DFT results

When Si: the Si(001) surface with 1 Ga and 3 H added, structure e6d8ba is calculated with r²SCAN, the ΔE vs. initial structure is -1.06 eV.
When Ru: the Ru(0001) surface with 3 N and 2 H added, structure 6d79e8 is calculated with PBEsol, the ΔE vs. initial structure is 0.31 eV.
We ran PBEsol on AlN: AlN with 1 C, 1 Si and 2 H added, and 1 Al and 1 N removed, structure f61af8 and found that its ΔE vs. initial structure is -0.04 eV.
We ran PBEsol on Al2O3: α-Al2O3 with 3 H added, in charge state +1, structure ff8e1e and found that its ΔE vs. initial structure is 1.59 eV.
When GaN: GaN with 1 Si added and 2 Ga removed, in charge state −2, structure 202a41 is calculated with PBEsol, the ΔE vs. initial structure is -0.55 eV.
We ran PBEsol on HfO2: polar orthorhombic HfO2 with 1 O, 1 Y and 2 H added, and 1 Hf removed, in charge state +1, structure 107937 and found that its ΔE vs. initial structure is 0.04 eV.
When SiC: 4H-SiC with 1 Al and 3 C added, and 3 Si removed, structure d80f8a is calculated with PBEsol, the ΔE vs. initial structure is -1.25 eV.
When SiO2: α-quartz with 1 B, 1 Na and 1 H added, and 1 O removed, in charge state +2, structure 5c766a is calculated with PBEsol, the ΔE vs. initial structure is -3.71 eV.